Interstitial Cl in IrSi (space group Pnma) (most stable site, Cl next to 1 Si and 3 Ir, host Si displaced off the lattice sites) was studied in r²SCAN (remark: rough, from a coarse k-mesh), where its relaxation volume equals 22.5 Å³.
Within HSE, CoPtO$_{2}$ (space group R$\bar{3}$m, rhombohedral) (remark: not checked against measurements) is found to have a product ρλ of resistivity and mean free path (constant mean free path, along a) of 15.2 ×10⁻¹⁶ Ω m², a product ρλ of resistivity and mean free path (constant mean free path, along c) of 12600 ×10⁻¹⁶ Ω m² and a product ρλ of resistivity and mean free path (constant mean free path, averaged over directions) of 22.8 ×10⁻¹⁶ Ω m².
Within transition-state theory on ωB97M-V//r2SCAN+rVV10, the reaction N2H4(g) → N2H3* + H* (dissociative adsorption; N2H3 goes to the Ga atom and H to the N atom) at two top atoms that face each other across a trough (bare Ga and bare N) on clean (10$\bar{1}$0) surface of GaN (1.32 nm² surface cell) (remark: r2SCAN+rVV10 missed its lab check on barriers) is found to have a log10 of the rate constant of crossing the barrier in s⁻¹ (from the adsorbed state, 700 °C) of 12.2, a log10 of the rate constant of crossing the barrier in s⁻¹ (from the adsorbed state, 900 °C) of 12.4 and a log10 of the rate constant of crossing the barrier in s⁻¹ (from the adsorbed state, 1100 °C) of 12.5.
an extra Mo atom in amorphous MgAl2O4 (charge +1, Fermi level at mid-gap, mean over cells' lowest sites) was studied in PBEsol on r2SCAN geometries (remark: not checked against measurements; a learned potential made the glass; this method may prefer other sites), where its solution energy (against bulk Mo) equals 4.44 eV and its solution energy (against a free Mo atom) equals -2.68 eV.
The Zr$_{\mathrm{La}}$–F$_{\mathrm{O}}$ pair in hexagonal La$_{2}$O$_{3}$ (charge +1, spin 1/2, on the O site with 6 La at a mean 2.73 Å, about C1 symmetry, nucleus: F with 5 La at 2.62 to 2.92 Å and 2 O at 2.95 to 3.00 Å, part of the defect, 3.32 Å from the atom with the most spin) was studied in r2SCAN on HSE06 geometries, where its net spin on the atom (in its Voronoi cell) equals 0.004 electrons.
Within optB88-vdW//rev-vdW-DF2, the reaction Co(iPr-amd)2* → Co(CH3CH(CH3)NC(CH3)NC(CH3)CH3)(iPr-amd)* + H* on Co/Si-terminated CoSi(100) precovered with 5.1 Cl per nm² (1.56 nm² cell, iPr-amd: N,N'-diisopropylacetamidinate) (remark: the same calculation in rev-vdW-DF2 missed its lab check on clean surfaces' barriers; any barrier to entering the layer is left out) is found to have an energy of the transition state relative to the gas-phase reactant of -1.15 eV.
the aqueous oxidation of the Si-P bond of Si(OH)3-PH2 (a cluster model of phosphorus-doped silicon) by H2O2 (3 extra explicit H2O, [etchant] = 1 M, multistep oxidation pathway) was studied in ωB97M-V/SMD//B3LYP-D4 (remark: this method missed its lab check), where its Gibbs energy of the reactant complex relative to the separated reactants (25 °C) equals 20.3 kJ/mol, its Gibbs energy of the intermediate relative to the separated reactants (adduct, 25 °C) equals 85.7 kJ/mol, its Gibbs energy of the second transition state relative to the separated reactants (P-O forms, Si-P breaks, O-O breaks and 2 H transfers, 25 °C) equals 113.8 kJ/mol and its Gibbs energy of the product complex relative to the separated reactants (25 °C) equals -410.0 kJ/mol.
A surface O atom (bonded to Hf, and to Ga of the adsorbate; 0.1 Å above the adsorbate-free surface's top heavy atom) beside the adsorbed product of the step O-H* + O-Ga(OH)2* → (O)2Ga(OH)* + H2O (earlier: GaMe3 binds at O-H and loses Me as CH4, then H2O replaces the grafted group's Me with OH, releasing CH4 (twice)) on monoclinic HfO$_{2}$($\bar{1}$11) hydroxylated to 2.3 bridged and 2.3 terminal OH groups/nm² (surface coverage 0.76 nm⁻²) was studied in HSE06 ΔSCF on r2SCAN+rVV10 geometries (remark: its lab check passed, but had no case like this; the product may have lower forms), where its core-level O 1s binding energy (from the vacuum level of the adsorbate-free surface, calibrated to one measured line) equals 534.93 eV and its core-level O 1s binding-energy shift (relative to the substrate's own line) equals -0.27 eV.
Ca on Al's site next to Ti on Al's site in wurtzite AlN (space group P63mc) (charge 0, atom: Ti with 4 N at 1.85 to 1.96 Å, part of the defect) was studied in r2SCAN ΔSCF (remark: such values missed their lab check, which had only other elements), where its core-level Ti 2p binding-energy shift (relative to Ti on Al's site at charge +1) equals -0.77 eV, its initial-state part of the Ti 2p shift (relative to Ti on Al's site at charge +1) equals -0.79 eV and its final-state (screening) part of the Ti 2p shift (relative to Ti on Al's site at charge +1) equals 0.02 eV.
Ti–O bond cleavage in Ti(OH)$_{2}$F-OTi(OH)$_{3}$ (a cluster model of TiO$_{2}$) by OH⁻ in aqueous solution (with 3 extra water molecules treated explicitly, 1 mol L⁻¹ etchant, via hydrolysis) was studied in r2SCAN-D4/SMD//B3LYP-D4 (remark: this method missed its lab check; the change with temperature is unreliable; the metal has fewer neighbors than in many solids, so may react far more easily than its film; the metal may hold too few waters; ωB97M-V's barriers on metals are below measured ones; forms with a further bridge, which can be much lower, were left out), where its log10 of the Eyring rate per bond in s⁻¹ (80 °C, 1 mol/L of etchant) equals 8.2.
Within DD-RSH-CAM, an Al$_{\mathrm{i}}$ center in t-Te is found to have a distance from the Al atom to its nearest neighbour, Te (charge -1) of 2.57 Å.
A C atom (in a molecule with no bond to the surface; bonded to 2 H, N and C) of intact adsorbed BuNH2 on (2×1)-reconstructed Si(100) surface with one Si–OH and one Si–H per dimer, all Si–OH on the same side of the row (surface coverage 0.85 nm⁻²) was studied in r2SCAN ΔSCF on r2SCAN+rVV10 geometries (remark: the surface is metastable, as it has a lower form), where its core-level C 1s binding energy (from the vacuum level of the adsorbate-free surface, calibrated to one measured line) equals 290.43 eV.